Calculated properties

1. amorphous InGaZnO4 (cooled at 3 K/ps), O atom (of a hydroxyl; neighbours Zn at 1.88 Å (which has 4 O), In at 2.20 Å (6 O); H at 0.997 Å; 1.0 Å from the defect) at an O vacancy holding two H (charge +2; as one H on metal and a hydroxyl; the missing O was bonded to 1 In, 1 Ga and 2 Zn; nearest metals Ga at 1.9 Å, Zn at 2.1 Å, Zn at 2.5 Å, In at 2.6 Å and Ga at 3.5 Å): HSE06 ΔSCF on r2SCAN geometries (remark: a learned potential made the glass; includes a lasting rearrangement of the glass; without the cell's charged background, about 0.2 eV higher per unit of positive charge) oxygen 1s core-level binding energy minus its mean value in the film without defects 0.63 eV